Simulation summary

Within r²SCAN+U, VY₃O₆ [Cmc2₁, orthorhombic] is found to have a density-of-states mass of conduction electrons of 20 m₀, a conduction-band effective DOS at 300 K of 2.2e+21 cm⁻³, an energy separation to the next conduction band of the same spin of 0.00 eV, a hole DOS mass m_dh of 27 m₀, a N_V (300 K) of 3.5e+21 cm⁻³ and a splitting between the top valence band and the next same-spin band of 0.00 eV.
Bi₂BaAs₂ [R3̄m, rhombohedral] was studied in r²SCAN+rVV10, where its E_form equals -0.48 eV/atom.
NaAgSiF6 [P312] was studied in DFT-r2SCAN, where its calculated band gap equals 3.56 eV.
Within DFT-r2SCAN, Al₂Ni₂Ba₃ [Pbcm, orthorhombic] is found to have a number of electrons in occupied 5p states per Ba atom of 5.9, a normalized first moment of the occupied Ba 5p projected density of states about E_F of -13.91 eV, a number of electrons in occupied 3d states per Ni atom of 9.0, a normalized first moment of the occupied Ni 3d projected density of states about E_F of -1.45 eV, a number of electrons in occupied 3p states per Al atom of 2.9 and a normalized first moment of the occupied Al 3p projected density of states about E_F of -1.51 eV.
Sc5ZnSn3 [P63/mcm] was studied in DFT-r2SCAN, where its average Bader charge of Sc equals 1.40 e, its average Bader charge of Zn equals -0.98 e and its average Bader charge of Sn equals -2.01 e.
Within DFT-r2SCAN, Os₂SmSi₂ [I4/mmm, tetragonal] is found to have a number of electrons in occupied 5d states per Sm atom of 2.1, a normalized first moment of the occupied Sm 5d projected density of states about E_F of -2.86 eV, a number of electrons in occupied 5d states per Os atom of 7.2, a normalized first moment of the occupied Os 5d projected density of states about E_F of -2.65 eV, a number of electrons in occupied 3p states per Si atom of 2.8 and a normalized first moment of the occupied Si 3p projected density of states about E_F of -3.89 eV.
Within r²SCAN+rVV10, C₁₂H₁₃BrO₂ [C2, monoclinic] is found to have a bulk modulus B_0 of 13 GPa.
Within r²SCAN+U+rVV10, PdFe₂CsCl₈ [C2/m, monoclinic] is found to have an electron mass parallel to the b-axis of 4.5 m₀.
NpNa₅O₄ [C2/m, monoclinic] was studied in r²SCAN+U, where its E_form equals -2.00 eV/atom.
Within DFT-r2SCAN, ThRuHg [Cmcm] is found to have an unsigned quadrupole coupling constant (QCC) of Ru of 146 MHz and a highest NQR transition frequency for Ru of 43.2 MHz.
alpha-AlLiSiO₄ [R3, rhombohedral] was studied in DFT-r2SCAN, where its number of electrons in occupied 3p states per Al atom equals 0.7, its band center ε_3p − E_VBM of occupied Al states equals -3.48 eV, its number of electrons in occupied 3p states per Si atom equals 0.9, its band center ε_3p − E_VBM of occupied Si states equals -3.96 eV, its number of electrons in occupied 2p states per O atom equals 5.2 and its band center ε_2p − E_VBM of occupied O states equals -2.31 eV.
Within DFT-r2SCAN, Pd₂RhNb [I4/mmm, tetragonal] is found to have an atomic volume of 15.0 Å³/atom.
Within r²SCAN+SOC, Ir₄RuCo₃ [P4/mmm, tetragonal] is found to have a MAE per unit volume of 6.36 MJ/m³, a magnetic anisotropy energy (MAE) of 1.4 meV per magnetic atom, a μ₀H_a of 64 T, a magnetic hardness parameter κ of 11.30, a theoretical maximum energy product of 12 kJ/m³ and a spin magnetization μ₀M of 0.25 T.
Li₂NiPO₄F [Pnma, orthorhombic] was studied in r²SCAN+U shifted to the HSE06 gap, where its refractive index extrapolated to infinite wavelength equals 1.63, its high-frequency dielectric constant equals 2.65, its n(589 nm) equals 1.64, its optical birefringence (λ → ∞) equals 0.002, its birefringence at a wavelength of 589 nm equals 0.003 and its Abbe number V_d equals 67.
Within DFT-r2SCAN, CuNi₄Zr [F4̄3m, cubic] is found to have a bare Drude plasma energy of 3.78 eV, an energy of the lowest plasmon mode of 9.98 eV, a plasmonic quality factor −ε_1/ε_2 at 633 nm of 0.58, an α_s (opaque sample) of 36 %, a daylight transmission at 10 nm thickness of 24 % and an average interband dielectric loss factor ε″ over the 800–2500 nm band of 58.
Within DFT-r2SCAN, Ti2Si3 [Fmmm] is found to have a bare Drude plasma energy of 2.46 eV, a minimum unscreened plasma energy over polarizations of 2.24 eV, an energy of the lowest plasmon mode of 19.42 eV, an α_s (opaque sample) of 46 %, a daylight transmission at 10 nm thickness of 25 % and a hyperbolic bandwidth of 0.00 eV.